Computed values

compound; symmetry; theory; result
orthorhombic MnPt₅; Cmmm; r²SCAN; "average Bader volume per Mn atom 9.4 Å^3; average Bader volume per Pt atom 16.2 Å^3"
monoclinic La₂N₄Y₃; C2/m; r²SCAN; "average Bader volume per La atom 24.6 Å^3; average Bader volume per Y atom 15.6 Å^3; average Bader volume per N atom 16.4 Å^3"
orthorhombic F₆MgRbTl; Imma; r²SCAN; "average Bader volume per Rb atom 29.4 Å^3; average Bader volume per Tl atom 15.2 Å^3; average Bader volume per Mg atom 4.3 Å^3; average Bader volume per F atom 16.2 Å^3"
hexagonal Gd₇Pt₃; P6₃mc; r²SCAN; "average Bader volume per Gd atom 24.1 Å^3; average Bader volume per Pt atom 35.6 Å^3"
hexagonal Al₂RuZr₆; P-62m; r²SCAN; "average Bader volume per Zr atom 18.4 Å^3; average Bader volume per Ru atom 25.6 Å^3; average Bader volume per Al atom 25.1 Å^3"
orthorhombic CaFe₂Si₃; Cmcm; r²SCAN; "average Bader volume per Ca atom 13.3 Å^3; average Bader volume per Fe atom 12.9 Å^3; average Bader volume per Si atom 16.4 Å^3"
cubic Cl₁₅CoTh₆; Im-3m; r²SCAN+rVV10; "average Bader volume per Co atom 25.5 Å^3; average Bader volume per Th atom 22.2 Å^3; average Bader volume per Cl atom 34.3 Å^3"
orthorhombic B₄LiNaO₇; Fdd2; r²SCAN; "average Bader volume per Na atom 8.2 Å^3; average Bader volume per Li atom 3.2 Å^3; average Bader volume per B atom 1.4 Å^3; average Bader volume per O atom 14.6 Å^3"
hexagonal C₂Nb₄SSb; P-6m2; r²SCAN; "average Bader volume per Nb atom 12.8 Å^3; average Bader volume per C atom 11.8 Å^3; average Bader volume per Sb atom 24.8 Å^3; average Bader volume per S atom 19.0 Å^3"
LaMg2Zn2In2; R-3m; r²SCAN; "average Bader volume per La atom 24.4 Å^3; average Bader volume per Mg atom 9.1 Å^3; average Bader volume per Zn atom 22.9 Å^3; average Bader volume per In atom 37.7 Å^3"
cubic F₆InLu; Fm-3m; r²SCAN; "average Bader volume per Lu atom 11.9 Å^3; average Bader volume per In atom 11.1 Å^3; average Bader volume per F atom 17.3 Å^3"
monoclinic FeScZn₁₁; C2/m; r²SCAN; "average Bader volume per Sc atom 12.6 Å^3; average Bader volume per Fe atom 13.3 Å^3; average Bader volume per Zn atom 14.9 Å^3"
tetragonal Cl₂IK₇O₂; I4/mmm; r²SCAN+rVV10; "average Bader volume per K atom 22.0 Å^3; average Bader volume per O atom 20.4 Å^3; average Bader volume per I atom 55.2 Å^3; average Bader volume per Cl atom 42.8 Å^3"
orthorhombic Ga₂Y; Imma; r²SCAN; "average Bader volume per Y atom 16.7 Å^3; average Bader volume per Ga atom 21.8 Å^3"
rhombohedral BaS₈V₆; R-3; r²SCAN; "average Bader volume per Ba atom 25.7 Å^3; average Bader volume per V atom 10.5 Å^3; average Bader volume per S atom 25.0 Å^3"
CaY2Al; P4/mmm; r²SCAN; "average Bader volume per Ca atom 20.5 Å^3; average Bader volume per Y atom 32.9 Å^3; average Bader volume per Al atom 35.9 Å^3"
monoclinic Nb₄Se₈Sr; C2/m; r²SCAN+rVV10; "average Bader volume per Sr atom 20.6 Å^3; average Bader volume per Nb atom 13.9 Å^3; average Bader volume per Se atom 31.5 Å^3"
tetragonal Au₂Ca₂InPd₅; P4/mbm; r²SCAN; "average Bader volume per Ca atom 13.0 Å^3; average Bader volume per Pd atom 20.6 Å^3; average Bader volume per Au atom 20.8 Å^3; average Bader volume per In atom 19.1 Å^3"
C22H28MnN4O6; P-1; r²SCAN+rVV10; "average Bader volume per N atom 13.1 Å^3; average Bader volume per H atom 5.6 Å^3; average Bader volume per Mn atom 10.2 Å^3; average Bader volume per C atom 9.1 Å^3; average Bader volume per O atom 16.7 Å^3"
orthorhombic ClO₃ScTe; Pnma; r²SCAN; "average Bader volume per Sc atom 8.8 Å^3; average Bader volume per Te atom 20.0 Å^3; average Bader volume per Cl atom 30.6 Å^3; average Bader volume per O atom 14.9 Å^3"
trigonal CdCl₆InPu; P-31c; r²SCAN+U; "average Bader volume per Cd atom 16.0 Å^3; average Bader volume per In atom 33.1 Å^3; average Bader volume per Pu atom 20.7 Å^3; average Bader volume per Cl atom 34.7 Å^3"
(NH4)2Pt(C2O4)2·2H2O; P21/c; r²SCAN+rVV10; "average Bader volume per N atom 15.2 Å^3; average Bader volume per H atom 2.4 Å^3; average Bader volume per Pt atom 22.2 Å^3; average Bader volume per C atom 4.7 Å^3; average Bader volume per O atom 16.2 Å^3"
orthorhombic CdCsF₆Sr; Imma; r²SCAN; "average Bader volume per Cs atom 36.5 Å^3; average Bader volume per Sr atom 17.1 Å^3; average Bader volume per Cd atom 13.4 Å^3; average Bader volume per F atom 16.8 Å^3"
monoclinic S₃Zr₈; C2/m; r²SCAN; "average Bader volume per Zr atom 19.1 Å^3; average Bader volume per S atom 20.6 Å^3"